| Formula | Space group | System | Functional | Remark | Result |
|---|---|---|---|---|---|
| monoclinic Ga6AlN7 | Cm | - | r²SCAN | - | calculated maximum gap around the Fermi energy 2.466 eV; calculated HOMO-LUMO gap 2.466 eV |
| orthorhombic Mg2InSbN4 | Pmn2_1 | Ge atom occupying a Sb lattice site (Ge(Sb)), 1/4 substitution | DSH | doubtful | calculated maximum gap around the Fermi energy 1.427 eV |
| tetragonal ordered Sn0.25Si0.75 | P-4m2 | neutral antisite Sn on the Si sublattice (Sn(Si)) (site 3 of 5), 24 atoms/cell | HSE06 | - | calculated maximum gap around the Fermi energy 0.538 eV; calculated HOMO-LUMO gap 0.538 eV |
| monoclinic SiP2O7 | P2_1/c | - | HSE12s | - | calculated maximum gap around the Fermi energy 8.002 eV; calculated HOMO-LUMO gap 8.002 eV |
| tetragonal ordered Mg0.25Cd0.25Zn0.5Te | I-4 | neutral Cd-site vacancy (V(Cd)), 40 atoms/cell | HSE06 | doubtful: the k-mesh, or the interpolation on it, may be too coarse | calculated maximum gap around the Fermi energy 2.115 eV |
| tetragonal Gd2Mo3O12 | - | Cl atom occupying an O lattice site (Cl(O)) (site 3 of 4), 1/24 substitution | RS-DDH | doubtful | calculated maximum gap around the Fermi energy 3.333 eV |
| Hf2SnGeO8 | P2/m | neutral Ge-on-Hf antisite, 24-atom cell | HSE06 | - | calculated maximum gap around the Fermi energy 3.366 eV; calculated HOMO-LUMO gap 3.366 eV |
| tetragonal Rb2TeO2F4 | I4/m | - | PBEsol | - | calculated maximum gap around the Fermi energy 3.307 eV; calculated HOMO-LUMO gap 3.307 eV |
| orthorhombic BaAl2Se2Te2 | Cccm | Br atom occupying a Se lattice site (Br(Se)), 1/8 substitution | LDA | - | calculated maximum gap around the Fermi energy 1.687 eV; calculated HOMO-LUMO gap 0.000 eV |
| Li2BeSiSe4 | I-4 | - | HSE06 | - | calculated maximum gap around the Fermi energy 3.581 eV; calculated HOMO-LUMO gap 3.581 eV |
| triclinic ordered In0.5Ga0.5S0.125Se0.875 | P1 | - | HISS+SOC | - | calculated maximum gap around the Fermi energy 1.733 eV; calculated HOMO-LUMO gap 1.733 eV |
| tetragonal Fr2TaOCl5 | I4mm | Te atom occupying a Cl lattice site (Te(Cl)) (site 2 of 2), 1/20 substitution | r2SCAN+D3(BJ)-ATM | - | calculated maximum gap around the Fermi energy 1.031 eV; calculated HOMO-LUMO gap 1.031 eV |
| orthorhombic Si6C5Ge | C222 | neutral Si-site vacancy (V(Si)) (3-fold site), 48 atoms/cell | MS1 | - | calculated maximum gap around the Fermi energy 0.759 eV; calculated HOMO-LUMO gap 0.759 eV |
| trigonal ordered ZnS0.25Te0.75 | P3m1 | Ga atom occupying a Zn lattice site (Ga(Zn)) (site 4 of 4), 1/16 substitution | PBEsol | doubtful | calculated maximum gap around the Fermi energy 0.364 eV |
| In5Al3P2As6 | Cm | Ge substituting for P (next to 2 Al and 2 In), 1 in 4 | HSE06 | - | calculated maximum gap around the Fermi energy 1.043 eV; calculated HOMO-LUMO gap 0.000 eV |
| tetragonal VOF | P4_12_12 | neutral F-site vacancy (v(F)), 24 atoms/cell | HSE06 | - | calculated maximum gap around the Fermi energy 1.395 eV; calculated HOMO-LUMO gap 1.395 eV; M_tot per cell 17 Bohr magnetons; largest atomic spin magnetic moment 1.758 Bohr magnetons |
| O1-NiO2 | P-3m1 | Ir substituting for Ni, 1 in 9 | DD-r2SCANH | doubtful: the run may have ended in a false, metastable or unconverged electronic or spin state | calculated maximum gap around the Fermi energy 0.825 eV; calculated HOMO-LUMO gap 0.000 eV; M_tot per cell 0.250 Bohr magnetons; largest atomic spin magnetic moment 0.176 Bohr magnetons |
| orthorhombic ScNbCo2Sb2 | Pmn2_1 | neutral antisite Co on the Sc sublattice (Co(Sc)), 24 atoms/cell | GW (G0W0 from r2SCAN) | - | calculated maximum gap around the Fermi energy 0.807 eV; calculated HOMO-LUMO gap 0.807 eV |
| monoclinic KReO4 | C2/c | Cs atom occupying a K lattice site (Cs(K)), 1/4 substitution | r2SCAN0 | - | calculated maximum gap around the Fermi energy 6.446 eV; calculated HOMO-LUMO gap 6.446 eV |
| trigonal ordered Cd0.25Zn0.75S0.75Se0.25 | P3m1 | neutral O interstitial (O(i)), 32 atoms/cell | PBE0@PBE | - | calculated maximum gap around the Fermi energy 2.462 eV; calculated HOMO-LUMO gap 2.462 eV |
| trigonal PbRuTeO6 | P312 | neutral Li interstitial (Li(i)), 27 atoms/cell | HSE06 | - | calculated maximum gap around the Fermi energy 1.056 eV; calculated HOMO-LUMO gap 0.000 eV; M_tot per cell 5 Bohr magnetons; largest atomic spin magnetic moment 1.383 Bohr magnetons |
| hexagonal GdInO3 | P6_3cm | - | DD-r2SCANH | - | calculated maximum gap around the Fermi energy 4.103 eV; calculated HOMO-LUMO gap 4.103 eV; largest atomic spin magnetic moment 6.802 Bohr magnetons |
| orthorhombic In2AlP3 | C222_1 | neutral P-site vacancy (V(P)) (next to 2 Al and 2 In), 24 atoms/cell | HSE06 | - | calculated maximum gap around the Fermi energy 0.891 eV; calculated HOMO-LUMO gap 0.000 eV |
| monoclinic MgGaAlO4 | C2/m | neutral O-site vacancy (V(O)) (next to 1 Al, 1 Ga and 2 Mg), 42 atoms/cell | HISS | - | calculated maximum gap around the Fermi energy 4.904 eV; calculated HOMO-LUMO gap 4.904 eV |
| rhombohedral GeSi11 | R3 | In atom occupying a Ge lattice site (In(Ge)), 1/4 substitution | r²SCAN | - | calculated maximum gap around the Fermi energy 0.525 eV; calculated HOMO-LUMO gap 0.000 eV |
| monoclinic NaH2I | P2_1/m | Br atom occupying an I lattice site (Br(I)), 1/8 substitution | HSE06+D3(BJ) | - | calculated maximum gap around the Fermi energy 5.473 eV; calculated HOMO-LUMO gap 5.473 eV |
| monoclinic MgZn5SSe5 | Cm | neutral Se-site vacancy (V(Se)) (site 3 of 5), 36 atoms/cell | mTASK | - | calculated maximum gap around the Fermi energy 2.938 eV; calculated HOMO-LUMO gap 2.938 eV |
| CaGa4O7 | C2/c | B substituting for Ga (site 2 of 2), 1 in 16 | HSE06 | - | calculated maximum gap around the Fermi energy 4.506 eV; calculated HOMO-LUMO gap 4.506 eV |
| tetragonal Cs2AgCuBr6 | I4/mmm | Ba atom occupying a Cs lattice site (Ba(Cs)), dopant: Ba, 25% | PBEsol+SOC | doubtful | calculated maximum gap around the Fermi energy 1.279 eV |
| CaV2O5 | P21/m | Na substituting for Ca, 1 in 4 | PBEsol | doubtful: it relaxed to a cell whose proportions differ from the given one's by over 8% | calculated maximum gap around the Fermi energy 2.461 eV; calculated HOMO-LUMO gap 0.000 eV |
| hexagonal Ga3P2As | P6_3mc | neutral P-site vacancy (V(P)) (site 1 of 2), 36 atoms/cell | r²SCAN | doubtful | calculated maximum gap around the Fermi energy 0.300 eV |
| CdHg2ZnTe4 | P-42m | - | r2SCAN50 | - | calculated maximum gap around the Fermi energy 3.180 eV; calculated HOMO-LUMO gap 3.180 eV |